Calculated properties

At the r²SCAN level, orthorhombic In2Ga2AlAs5 (space group Imm2) shows a maximum zone-centre vibrational frequency of the computational cell of 347.0 1/cm.
At the r²SCAN level, orthorhombic Hg4S3Te (space group Pmn21) shows a maximum zone-centre vibrational frequency of the computational cell of 265.4 1/cm.
According to SG4, Cd2SeS (space group P3m1) has a maximum zone-centre vibrational frequency of the computational cell of 274.1 1/cm.
At the PBEsol level, cubic IrAsSe (space group P213) shows a maximum zone-centre vibrational frequency of the computational cell of 277.5 1/cm.
According to HSE06+D3(BJ), monoclinic Al2HfN2 (space group C2/m) (remark: doubtful: differences from other cells or methods may come from unequal k-meshes, smearings or other settings) has a maximum zone-centre vibrational frequency of the computational cell of 653.8 1/cm.
According to r2SCAN+D4, RbKH2Cl4 (space group I422) has a maximum zone-centre vibrational frequency of the computational cell of 880.5 1/cm and a ΔE_mix vs. I4/mcm KHCl2 and I4/mcm RbHCl2 of 4.166 meV atom⁻¹.
At the HSE06 level, cubic Ca6HfO8 (space group Fm-3m) shows a maximum zone-centre vibrational frequency of the computational cell of 625.2 1/cm.
At the PBEsol level, monoclinic Ca2ZnH3O3F3 (space group Cm) shows a maximum zone-centre vibrational frequency of the computational cell of 3281 1/cm.
According to PBEsol, tetragonal AlNbO4 (space group I-4m2) (remark: doubtful: it relaxed to a cell whose proportions differ from the given one's by over 8%) has a maximum zone-centre vibrational frequency of the computational cell of 912.6 1/cm.
According to r²SCAN, monoclinic Y4Te3Se2S2 (space group C2) has a maximum zone-centre vibrational frequency of the computational cell of 262.1 1/cm.
At the MACE-MPA-0 (machine-learned potential) level, NbRu2In (space group Fm-3m) shows a maximum zone-centre vibrational frequency of the computational cell of 226.2 1/cm.
At the EAM (force field) level, Fe2PdAl3 (space group P-3m1) shows a maximum zone-centre vibrational frequency of the computational cell of 279.4 1/cm and a ΔE_mix vs. Pm-3m FeAl and Pm-3m PdAl of -1.176 meV atom⁻¹.
According to SevenNet-0 (machine-learned potential), hexagonal ZrNbAl4 (space group P6/mmm) has a maximum zone-centre vibrational frequency of the computational cell of 363.9 1/cm.
At the PBEsol level, cubic MgCd3S4 (space group P-43m) shows a maximum zone-centre vibrational frequency of the computational cell of 332.1 1/cm and a ΔE_mix vs. F-43m MgS and F-43m CdS of 0.529 meV atom⁻¹.
At the r2SCAN+D3(BJ) level, 1T-PtS2 (space group P-3m1) shows a maximum zone-centre vibrational frequency of the computational cell of 358.3 1/cm.
At the r2SCAN+D3(BJ) level, Na2MgCl4 (space group Cmmm) shows a maximum zone-centre vibrational frequency of the computational cell of 307.8 1/cm.